DFT results

DFT-r2SCAN predicts that cobalt phosphoselenide (CoPSe) (space group P2_13, cubic) (remark: without LO-TO splitting) has a highest zone-center phonon of 406 cm-1.

HSE06+D3 gives tin tetrafluoride (SnF4) (space group I-43m, cubic) (external pressure of 6 GPa) a computed band gap of 4.03 eV.

DFT-PBEsol gives In2LiPd (space group Fm-3m, cubic) a formation energy of -0.49 eV/atom.

GFN1-xTB (tight binding) predicts that RuIr7 (space group Fm-3m) has a longitudinal speed of sound in a polycrystal of 4.308 km/s, a transverse speed of sound in a polycrystal of 2.451 km/s and an elastic Debye temperature of 328.7 K.

DFT-PBEsol gives LiRhIn2 (space group Fm-3m) a volume of 16.6 Å³/atom.

DFT-PBEsol gives ZrSSe (space group Pnma, orthorhombic) a shear modulus (Hill average) of 35.27 GPa, a Young's modulus (Hill average) of 92.14 GPa, a Poisson's ratio (Hill average) of 0.306, a longitudinal speed of sound in a polycrystal of 4.859 km/s and a transverse speed of sound in a polycrystal of 2.568 km/s.

PET-OMat-S+D3(BJ) (machine-learned potential) predicts that Al3PAs2 (space group P3m1) has an elastic constant C44 of 36.22 GPa, a Poisson's ratio (Hill average) of 0.275, a Vickers hardness (empirical estimate) of 6.220 GPa, a longitudinal speed of sound in a polycrystal of 6.329 km/s, a transverse speed of sound in a polycrystal of 3.528 km/s and an elastic Debye temperature of 418.1 K.

PBEsol+DMFT gives RhKCs2Cl6 (space group Fm-3m, cubic) a largest lasting moment of a d shell in the paramagnet of 0.000 μB and a largest instantaneous moment of a d shell of 1.079 μB.

PET-OMat-S (machine-learned potential) gives SnPb4STe4 (space group R-3m, rhombohedral) (remark: without LO-TO splitting) a highest zone-center phonon of 185 cm-1.

SevenNet-0 (machine-learned potential) gives IrRu5MoW (space group Amm2, orthorhombic) (remark: without LO-TO splitting) a highest zone-center phonon of 213 cm-1.

mBEEF predicts that MgHg4S5 (space group R3m) has a volume of 25.4 Å³/atom.

DFT (LDA) predicts that Ca4As2HBr (space group R-3m, rhombohedral) has a volume of 23.2 Å³/atom.

DFT-HSE06 gives Ag2ScSi2 (space group I4/mmm, tetragonal) a formation energy of -0.25 eV/atom.

DFT-HSE06 gives Zr4CSb2P (space group P-3m1, trigonal) (remark: without LO-TO splitting) a highest zone-center phonon of 462 cm-1.

DFT (LDA) gives palladium diselenide (PdSe2) (space group P2_1/c, monoclinic) (remark: doubtful: it relaxed to a cell whose proportions differ from the given one's by over 8%) a lowest optical phonon at the zone centre (negative if imaginary) of 57.10 cm⁻¹.

PET-OMat-S (machine-learned potential) gives AlPdZrMg (space group F-43m, cubic) (remark: without LO-TO splitting) a highest zone-center phonon of 290 cm-1.